First-principles data

Crystal	Symmetry	Case	Method	Remark	Substitution energy [eV]
GaAl2P2Sb	Imm2	Se substituting for Sb, 1 in 5	r2SCAN+SOC	doubtful: it includes the strain energy of another functional's geometry	-0.38
Cu2ZnSiSe2Te2	C2	Sb substituting for Si, 1 in 4	r²SCAN	-	1.11
monoclinic Cd2Zn3Te5	Cm	Ga at the Cd position (site 2 of 2), 1 out of 6	r2SCAN+D3(BJ)	-	1.28
chalcopyrite MgSiP2	I-42d	Re substituting for Mg, 1 in 16	AM05	doubtful: it includes the strain energy of another functional's geometry	3.50
monoclinic fergusonite LuNbO4	-	Cd at the Lu position, 1 out of 4	PET-OMat-S (machine-learned potential)	-	8.70
tetragonal CuAl2Se4	P-42m	P at the Se position, 1 out of 16	LDA	doubtful: a reported test of magnetic order or of stability may not show what is said of it	1.31
rhombohedral Sc2PbHfO6	R3	Mn at the Sc position (site 2 of 2), 1 out of 8	r2SCAN+rVV10	-	5.07
trigonal IrGe4	P3121	Mg at the Ge position (site 2 of 3), 1 out of 24	r²SCAN	-	0.08
D019 Mn3Ge	-	Na at the Mn position, 1 out of 18	MACE-MPA-0 (machine-learned potential)	-	2.25
trigonal SbTe	P-3m1	Fe at the Sb position (site 2 of 3), 1 out of 24	rVV10	doubtful	1.19
tetragonal Ba2CaMg3	P4/mmm	Sr at the Ca position, 1 out of 4	PBEsol	-	0.04
tetragonal Mg2Y	I41/amd	Zr at the Y position, 1 out of 8	vdW-DF2	doubtful: it includes the strain energy of another functional's geometry	0.42
tetragonal YSc2Al	P4mm	Sn at the Al position, 1 out of 8	HSE06	-	-0.45
rock-salt HfN	-	Ni at the Hf position, 1 out of 16	PET-OMat-S (machine-learned potential)	-	3.03
hexagonal Hf3ZrN4	P-6m2	C at the N position (next to 6 Hf), 1 out of 16	PBEsol	-	2.12
orthorhombic CsC	Pnma	B at the C position (6-fold site), 1 out of 16	HSE06	-	2.30
tetragonal ZrCo2BSi	I4mm	C at the B position, 1 out of 5	PBEsol	-	1.25
hexagonal TiCoSi	P-62m	Ni at the Co position, 1 out of 9	HSE06	-	-0.53
tetragonal SrCo2GeP	I4mm	Zn at the Ge position, 1 out of 5	PBEsol	-	0.82
tetragonal BaSr3Sb2O	I4mm	F at the O position, 1 out of 5	PBEsol	-	0.23
hexagonal Nb	P63/mmc	substitutional Mo dopant (16-fold site), 1 out of 36	SevenNet-l3i5 (machine-learned potential)	-	0.56
tetragonal Y2PdGa7	P-4m2	Al at the Ga position (site 2 of 5), 1 out of 28	r2SCAN+rVV10+SOC	doubtful: it includes the strain energy of another functional's geometry	-0.02
monoclinic ZrMo2O8	C2/m	Sc at the Zr position, 1 out of 4	MS1	doubtful: it includes the strain energy of another functional's geometry	2.24
Pb2O3	R-3	Ge substituting for Pb (6-fold site), 1 in 16	r²SCAN	doubtful: it relaxed to a cell whose proportions differ from the given one's by over 8%	-2.27